First-principles data

r2SCAN run on non-crystalline Ga-Zn oxide of metal composition Ga:Zn = 5:1, Ga atom (with a share of the trapped electrons; neighbours O at 1.87, 1.89 and 1.91 Å; nearest metal Ga at 2.42 Å; 1.61 Å from the defect) at an O vacancy holding one H (charge -1; as H on metal; the missing O was bonded to 2 Ga and 1 Zn; nearest metals Ga at 1.6 Å, Ga at 1.6 Å, Zn at 2.3 Å, Ga at 2.9 Å and Ga at 3.1 Å) (remark: not checked against measurements; a learned potential made the glass; metals trap two of the electrons; without the cell's charged background, about 0.2 eV higher per unit of positive charge; with the core hole its sign may differ) finished: initial-state Ga 1s core-level binding energy shift relative to the Ga average in the defect-free film = -0.20 eV, initial-state Ga 1s core-level binding energy shift relative to the same atom in the defect-free structure = 0.17 eV
r2SCAN run on amorphous indium gallium zinc oxide with an atomic ratio of In:Ga:Zn = 1:3:6, Ga atom (bonded to 4 O; 3.36 Å from the defect) at an O vacancy holding two H (charge +2; as one H on metal and a hydroxyl; the missing O was bonded to 2 Ga and 1 Zn; nearest metals Ga at 1.8 Å, Ga at 1.9 Å, Zn at 2.6 Å, Zn at 3.2 Å and Ga at 3.4 Å) (remark: not checked against measurements; a learned potential made the glass; without the cell's charged background, about 0.2 eV higher per unit of positive charge; with the core hole its sign may differ) finished: initial-state Ga 1s core-level binding energy shift relative to the Ga average in the defect-free film = 0.69 eV, initial-state Ga 1s core-level binding energy shift relative to the same atom in the defect-free structure = 0.15 eV
r2SCAN run on amorphous indium gallium zinc oxide with an atomic ratio of In:Ga:Zn = 1:1:4, Ga atom (bonded to 4 O; 2.41 Å from the defect) at interstitial H (charge +1; as a hydroxyl; nearest metals Zn at 2.4 Å, Ga at 2.4 Å, Zn at 2.6 Å, In at 2.7 Å and Ga at 3.3 Å) (remark: not checked against measurements; a learned potential made the glass; includes a lasting rearrangement of the glass; without the cell's charged background, about 0.2 eV higher per unit of positive charge; with the core hole its sign may differ) finished: initial-state Ga 1s core-level binding energy shift relative to the Ga average in the defect-free film = 0.40 eV, initial-state Ga 1s core-level binding energy shift relative to the same atom in the defect-free structure = 0.35 eV
r2SCAN run on amorphous In-Ga oxide (In:Ga = 1:5), Ga atom (bonded to 4 O; 3.73 Å from the defect) at an O vacancy holding two H (charge +2; as one H on metal and a hydroxyl; the missing O was bonded to 1 In and 2 Ga; nearest metals Ga at 1.8 Å, Ga at 1.9 Å, In at 2.5 Å, Ga at 3.2 Å and Ga at 3.6 Å) (remark: not checked against measurements; a learned potential made the glass; without the cell's charged background, about 0.2 eV higher per unit of positive charge; with the core hole its sign may differ) finished: initial-state Ga 1s core-level binding energy shift relative to the Ga average in the defect-free film = -0.08 eV, initial-state Ga 1s core-level binding energy shift relative to the same atom in the defect-free structure = 0.13 eV